Computed values

Cu(acac)2 adsorbed on Al-terminated θ-CuAl2(001) precovered with 10.9 O per nm², 1.83 nm² cell, acac: acetylacetonate by rev-vdW-DF2 (remark: the surface itself rearranges; the layer rearranges into a lower form than its reference; an adsorbed state may be short-lived; it may split as it lands) -> shortest bond from adsorbate Cu to surface Al 2.99 Å, shortest bond from adsorbate O to surface Al 1.81 Å, longest C-C bond length within the adsorbate 1.49 Å, longest Cu-O bond length within the adsorbate 2.15 Å, longest C-O bond length within the adsorbate 1.36 Å